Computed values

MEAM (force field) gives MnFe₈ intermetallic [I4/mmm] a shear modulus (Hill average) of 83.05 GPa, a Young's modulus (Hill average) of 213.8 GPa, an elastic constant C11 of 237.8 GPa, an elastic constant C12 of 131.8 GPa, an elastic constant C13 of 133.7 GPa and an elastic constant C33 of 233.4 GPa.

optPBE-vdW gives a substitutional Si impurity at the In site (Si_In) (site 3 of 6) in In₃N₂P [P3m1] (1/18 substitution) a density of states within about 0.4 eV of the Fermi level of 0.074 states/eV per atom.

DFT (r2SCAN) predicts that a neutral Si-on-Sn antisite (next to 2 Ge and 2 Si) in Si5Ge3Sn2 [Cm] (30-atom cell, from the pure elements) has a formation energy of -0.2 eV.

DFT (r2SCAN) predicts that LaYSbO4I [I4/mmm] has a formation energy of -2.8 eV per atom.

DFT (LDA) gives a 2D sheet of TiCl₂ (titanium dichloride) [Fmm2] (2 monolayers) an ionization energy of 4.4 eV.

DFT-PBEsol gives a (110)-oriented surface of Pt₂Ni₃Al₅ intermetallic [P2/m] (film thickness 5.4 Å) a density of states within about 0.2 eV of the Fermi level of 0.515 states/eV per atom.

rVV10 gives Ga₂TeS [C2/m] a volume of 28 Å³ per atom.

hybrid DFT (HSE06) gives the thallium lead hafnium sulfide Tl₂PbHfS₄ [C2/c] a calculated widest gap near the Fermi level of 1.428 eV and a calculated gap between filled and empty levels of 1.428 eV.

DFT-PBEsol gives AgZn₂ intermetallic [P6₃/mmc] a volume of 15 Å³ per atom.

DFT (LDA) predicts that YNiAlGa intermetallic [Cmc2₁] (remark: doubtful: it includes the strain energy of another functional's geometry) has an energy of mixing from YNiGa2 and YNiAl2 in the Cmcm structure of -2.288 meV/atom.

WC predicts that the palladium platinum silver oxide PdPtAg₂O₄ [P2/m] (remark: doubtful: it includes the strain energy of another functional's geometry) has an energy of mixing from PdAgO2 and PtAgO2 in the P2/m structure of 13.81 meV/atom.

DFT (r2SCAN) gives a neutral Te-on-S antisite defect (Te_S) in a sheet of In₃Ga₃STe₅ (60-atom host supercell) (remark: doubtful) an electron affinity of 3.8 eV.